First-principles data

Co$_8$NiPt (P3m1) was studied in EAM (force field), where its modulus of rigidity (Hill average) equals 60.27 GPa, its Young's modulus (Voigt–Reuss–Hill average) equals 163.1 GPa, its elastic constant C$_{11}$ equals 254.6 GPa, its elastic constant C$_{12}$ equals 159.6 GPa, its elastic constant C$_{13}$ equals 127.2 GPa and its elastic constant C$_{33}$ equals 325.3 GPa.
MgNbFeAl (F$\bar{4}$3m) (keeping the MgNbRuAl lattice) was studied in GGA-PBEsol, where its modulus of rigidity (Hill average) equals 44.49 GPa, its Young's modulus (Voigt–Reuss–Hill average) equals 117.8 GPa, its elastic constant C$_{11}$ equals 158.0 GPa, its elastic constant C$_{12}$ equals 87.77 GPa and its elastic constant C$_{44}$ equals 52.11 GPa.
Within SevenNet-l3i5 (machine-learned potential), AgAlSTe (P1) (ordered P1 structure with 58% unlike-atom pairs) is found to have a modulus of rigidity (Hill average) of 14.84 GPa, a Young's modulus (Voigt–Reuss–Hill average) of 40.20 GPa, an ω$_{max}$(Γ) of the simulation cell of 404.3 1/cm, an energy relative to the I212121 ordering of -1.411 meV atom⁻¹, a Hill-averaged Poisson ratio of 0.354 and a longitudinal wave velocity of the polycrystalline aggregate of 3.758 km/s.
Within PET-MAD-S 1.6+D3(BJ) (machine-learned potential), NaK$_3$ZrSe$_2$S$_2$ (Cmm2) is found to have a modulus of rigidity (Hill average) of 3.33 GPa, a Young's modulus (Voigt–Reuss–Hill average) of 8.93 GPa, a Hill-averaged Poisson ratio of 0.340, a longitudinal wave velocity of the polycrystalline aggregate of 2.917 km/s, an aggregate shear-wave velocity V$_S$ of 1.435 km/s and a Debye temperature (elastic) of 128.8 K.
ordered BaMo$_{0.5}$W$_{0.5}$O$_3$ (Fm$\bar{3}$m) was studied in GGA-PBEsol (remark: doubtful), where its modulus of rigidity (Hill average) equals 95.78 GPa, its Young's modulus (Voigt–Reuss–Hill average) equals 246.7 GPa, its elastic constant C$_{11}$ equals 355.4 GPa, its elastic constant C$_{12}$ equals 112.6 GPa, its elastic constant C$_{44}$ equals 81.69 GPa and its Hill-averaged Poisson ratio equals 0.288.
Cs3K2AuBi2 (R-3m) was studied in PET-OMat-S (machine-learned potential), where its modulus of rigidity (Hill average) equals 5.99 GPa, its Young's modulus (Voigt–Reuss–Hill average) equals 15.44 GPa, its elastic constant C$_{11}$ equals 23.43 GPa, its elastic constant C$_{12}$ equals 9.21 GPa, its elastic constant C$_{13}$ equals 4.74 GPa and its elastic constant C$_{33}$ equals 25.70 GPa.
Within PET-OMat-S (machine-learned potential), Co$_3$Pd (P$\bar{6}$m2) is found to have a modulus of rigidity (Hill average) of 81.92 GPa, a Young's modulus (Voigt–Reuss–Hill average) of 213.2 GPa, an elastic constant C$_{11}$ of 302.5 GPa, an elastic constant C$_{12}$ of 135.8 GPa, an elastic constant C$_{13}$ of 103.7 GPa and an elastic constant C$_{33}$ of 318.7 GPa.
MgZrZn (P4/nmm) (on the lattice of MgZrAg) was studied in PET-OMat-S (machine-learned potential), where its modulus of rigidity (Hill average) equals 25.75 GPa, its Young's modulus (Voigt–Reuss–Hill average) equals 65.77 GPa, its elastic constant C$_{11}$ equals 78.26 GPa, its elastic constant C$_{12}$ equals 23.16 GPa, its elastic constant C$_{13}$ equals 44.83 GPa and its elastic constant C$_{33}$ equals 61.23 GPa.